Computed values

formula; space group; system; method; remark; result
bare Ru(0001); -; ordered monolayer of the thiol C11H22S (R-SH → RS* + ½ H2, R = undec-10-enyl), 4.54 molecules per nm², 2 per cell; rev-vdW-DF2; "this kind of calculation missed its lab check; such changes were mostly too negative"; ΔWF upon coating -1.68 eV
a-InGaO (In:Ga = 1:1); -; "In atom (neighbours O at 2.13, 2.13, 2.21, 2.21 and 2.30 Å; nearest metal Ga at 3.12 Å; 4.55 Å from the defect) at an O vacancy (charge +1; the missing O was bonded to 3 Ga; nearest metals Ga at 1.8 Å, Ga at 2.5 Å, Ga at 2.7 Å, In at 3.0 Å and Ga at 3.3 Å)"; r2SCAN; "a learned potential made the glass; it may ionize in a larger cell; this form is never the stable one in HSE06"; "s contribution to the local spin moment in the PAW sphere 0.005 electrons; p-orbital spin population in the atom's PAW sphere 0.001 electrons; atomic d spin population ρd within the PAW radius 0.000 electrons"
amorphous In-Ga-Zn oxide (In:Ga:Zn = 5:1:6); -; "Zn atom (bonded to 4 O; to 5 O without the defect; 2.12 Å from the defect) at interstitial H (charge -1; as a hydroxyl; nearest metals Zn at 2.1 Å, In at 2.4 Å, Zn at 2.5 Å, Zn at 2.6 Å and Zn at 2.9 Å)"; LAK on r2SCAN geometries; "such values missed their lab check; a learned potential made the glass; the structure isn't a minimum in HSE06; it may ionize in a larger cell; metals trap two of the electrons, and in HSE06 such forms are almost never as stable as charge +1; includes a lasting rearrangement of the glass"; C_Q(⁶⁷Zn) -26.5 MHz
Al_5 adsorbed on F-covered α-cristobalite SiO2(101) (4.9 F/nm²); -; -; r2SCAN+rVV10; "this method missed its lab check; reactions weren't searched for, so a lower one may exist"; relative energy of the surface-bond-cleaving geometry versus the lowest-lying intact geometry -1.26 eV
the gas-phase dissociation Ge2H4 → GeH2 + GeH2; -; parent molecule: digermene; ωB97M-V//ωB97X-D3(BJ); "not checked against measurements; unsure, as CCSD(T) disagrees"; energy required to break the bond at T = 0 K 1.53 eV
gaseous GaPhCl2⁻; -; doublet, anion of: dichloro(phenyl)gallium; ωB97X-D3(BJ); -; "stockholder (Hirshfeld) charge on Ga 0.15 e; Hirshfeld charge on the phenyl ligand -0.39 e; partial charge per Cl atom (Hirshfeld) -0.38 e; spin population (Hirshfeld) of the gallium atom 0.69; Hirshfeld spin population on the phenyl ligand 0.14; Hirshfeld ρs per Cl atom 0.09"
a-InZnO (In:Zn = 1:3); -; "O atom (neighbours In at 2.15 Å (which has 5 O), In at 2.21 Å (5 O), In at 2.23 Å (6 O), In at 2.24 Å (6 O); 3.13 Å from the defect) at an O vacancy (charge +1; the missing O was bonded to 2 In and 2 Zn; nearest metals Zn at 1.8 Å, In at 2.1 Å, Zn at 2.2 Å, In at 2.9 Å and Zn at 3.0 Å)"; r2SCAN; "not checked against measurements; a learned potential made the glass; it may ionize in a larger cell; this form is never the stable one in HSE06"; "isotropic hyperfine interaction constant of the ¹⁷O nucleus -56.7 MHz; ¹⁷O HFC tensor principal value of least magnitude -46.5 MHz; ¹⁷O HFC tensor principal value of intermediate magnitude -46.6 MHz; largest-magnitude principal value of the ¹⁷O hyperfine tensor -76.9 MHz"
cubic GaSb; -; C substitutional on Sb; DD-RSH-CAM; this method missed its lab check; "most positive stable charge state 0.00 e; minimum stable charge state -1 e"
8-layer stack of H-MoTe2 in AbA BcB CaC AbA BcB CaC AbA BcB stacking; -; sites lettered from the bottom, anions in capitals; HSE06 on r2SCAN+rVV10 geometries; not checked against measurements; "V_2 − V_1 (mean electrostatic potential at each layer's atoms, layers numbered from the bottom) -42.8 mV; V_3 − V_2 (mean electrostatic potential at each layer's atoms, layers numbered from the bottom) -52.5 mV; V_4 − V_3 (mean electrostatic potential at each layer's atoms, layers numbered from the bottom) -52.9 mV; V_5 − V_4 (mean electrostatic potential at each layer's atoms, layers numbered from the bottom) -52.9 mV; V_6 − V_5 (mean electrostatic potential at each layer's atoms, layers numbered from the bottom) -53.0 mV; V_7 − V_6 (mean electrostatic potential at each layer's atoms, layers numbered from the bottom) -52.8 mV"
scission of surface-bound NiO(CH2CHCH2) into surface-bound NiO and CH2CHCH2 on Ni(111); -; -; optB88-vdW//rev-vdW-DF2; the same calculation in rev-vdW-DF2 missed its lab check; forward activation barrier from the adsorbed reactant 0.68 eV
N2O* → N2* + O* on Co(0001); -; -; rev-vdW-DF2; this method missed its lab check; "forward activation barrier from the adsorbed reactant 0.04 eV; energy of the activated complex relative to the reactant in the gas phase -0.78 eV"
reaction Mo(C6H6)2* → Mo(cyclo[CCHCHCHCHCH])(C6H6)* + H* on Mo(110) precovered with 11.4 H per nm²; -; 1.75 nm² cell; harmonic transition-state theory on r2SCAN+rVV10//rev-vdW-DF2; "the same calculation in rev-vdW-DF2 missed its lab check on clean surfaces' barriers; the barrier may be too high, as the path starts above the reactants' lowest state; any barrier to entering the layer is left out; may be too fast, as any rise to the separated fragments isn't counted"; log10 of the unblocked reaction probability per gas-surface encounter at 300 °C (no blocking by the layer) 0.0
InGaZnO4; P2/m, No. 10; B interstitial migration, with its cations ordered, path: the lowest for long-range travel along one line, charge +3; r2SCAN; "a rival form or path lies close; not checked against measurements"; "diffusion barrier at -1.5% volume change under isotropic (hydrostatic) strain 1.456 eV; diffusion barrier at +1.5% volume change under isotropic (hydrostatic) strain 1.376 eV; hopping barrier for (001) biaxial strain of -2% 1.463 eV; hopping barrier for (001) biaxial strain of +2% 1.380 eV; diffusion barrier under uniaxial [100] loading, strain -1% 1.444 eV; diffusion barrier under uniaxial [100] loading, strain +1% 1.390 eV"
NiSi; Pnma; 0.2 at.% excess Ni; PBEsol + transition-state theory with r2SCAN vibrations; "the same calculation in r2SCAN missed its lab check on diffusion in compounds; a lower path may exist"; "activation energy for net-transport (non-tracer) diffusion of whole formula units along the a axis at 300 °C 2.47 eV; log10 Da of whole formula units (Da in cm²/s, net transport along a, not tracer) at 100 °C -35.0; log10 Da of whole formula units (Da in cm²/s, net transport along a, not tracer) at 300 °C -23.3; log10 Da of whole formula units (Da in cm²/s, net transport along a, not tracer) at 400 °C -20.1"
H in place of O at the 180° domain wall on (010) in polar orthorhombic (Pca21) HfO2; -; with the tetragonal pattern reversed and the polar layers in register, which is locally Pbca, charge +1, defect at (0.25, 0.25, 0.25) of the non-polar parent's cell, 4-fold O site, one defect per 53 Å² of wall, wall moving with oxygen crossing the cation plane; PBEsol on r2SCAN+rVV10 geometries; not checked against measurements; ΔE‡ for motion of the undefected domain wall, same area of wall 0.806 eV
Ti-substituted Hf0.5Zr0.5O2 (monoclinic, P21/c) with a Ti cation fraction of 6.25%; -; stress-free, one quasi-random Hf15Zr15Ti2O64 cell; HSE06; -; "direction-averaged clamped-strain static permittivity 19.6; lowest eigenvalue of the clamped static dielectric tensor 16.0; intermediate principal static dielectric constant (strain-clamped) 20.1; highest principal static k value at fixed strain 22.6"
gaseous TaCl5(AsH3)⁻; -; doublet, anion of: (arsine)pentachlorotantalum; ωB97X-D3(BJ); -; "max. Hirshfeld spin on any one Cl atom 0.07; Hirshfeld spin population on the arsine ligand 0.04"
bare Rh(111); -; "F atom (bonded to Rh of the surface; one of 2 alike) of reacted SF6 (split into F3S (on Rh) and 3 × F (on Rh)), coverage 1.01 per nm²"; r2SCAN+rVV10; other products may be lower; "fluorine–rhodium bond distance to the surface 2.08 Å; z coordinate relative to the highest non-hydrogen atom of the slab without adsorbate 2.1 Å"
the aqueous equilibrium [Hf(OH)2(H2O)6]²⁺ + H2O2 ⇌ [Hf(HO2)(OH)(H2O)5]²⁺ + 2 H2O; -; ligand, in any protonation state: peroxide; DLPNO-CCSD(T)/CBS//B3LYP-D4 plus ωB97M-V/SMD solvation with no outer waters; not checked against measurements, and ωB97M-V/SMD's mean absolute error on binding constants is 8.1 log units; logarithm of the equilibrium constant (log_10 K) at 25 °C 5.3
dissociative attachment process e + AsOF2 → F + AsOF⁻ in the gas phase; -; -; B2GP-PLYP-D3(BJ)//ωB97X-D3(BJ); not checked against measurements; thermodynamic threshold energy at 0 K 0.93 eV
α-Al2O3 (surface orientation (0001), no adsorbates); -; ordered monolayer of the alcohol C10H5F17O (R-OH → RO* + H*, R = 1H,1H,2H,2H-perfluorodecyl, H* on a surface anion), 3.41 molecules per nm², 2 per cell; rev-vdW-DF2; "this kind of calculation missed its lab check; such tilts were far too large"; mean θ_tilt (tail axis to surface normal) 38 °
a-SiOₓ (x = 1.5, Si44O66 model); -; one H2O molecule, at one cell's bottleneck, in a ring of 8 Si and 6 O atoms, centred 2.11 Å from the nearest atom of the undisturbed glass, closest contact H to O 1.64 Å, at the transition state; r2SCAN+rVV10; the glass is a bond-switching model; "net charge of the molecule from Bader analysis -0.02 e; longest intramolecular bond length 0.973 Å; greatest distance moved by any atom of the glass 0.48 Å; deformation energy of the glass 0.55 eV"
NbN; Fm-3m; in shear on (111) along [11-2], other stresses relaxed; RPBE; in r2SCAN the structure is unstable, or nearly so, even before it's strained; "true (Cauchy) shear stress when sheared by 11.4% 10.5 GPa; true (Cauchy) shear stress when sheared by 12.2% 9.45 GPa; true (Cauchy) shear stress when sheared by 14% 9.89 GPa"
interstitial H near the interfaces of the Si(110)/SiO2/HfO2 stack; -; 1.7 Å into the amorphous SiO2 from interface 4, the lower (110) face of Si against SiO2, bonded to 1 O at charge +1, bonded to 2 Hf at charge -1; HSE06; "one site in one model; one charge is only metastable; the H stays a proton, with its electrons on the stack's own atoms; a charge may be bound only by the small cell; this method missed its lab check; includes rebonding"; "vertical charge transition level above the Si VBM (charge 0 → +1) 0.87 eV; relaxation energy after the vertical transition from charge 0 to +1 0.64 eV; mass-weighted atomic displacement on charge capture or emission, ΔQ (+1/0) 4.8 amu^½ Å"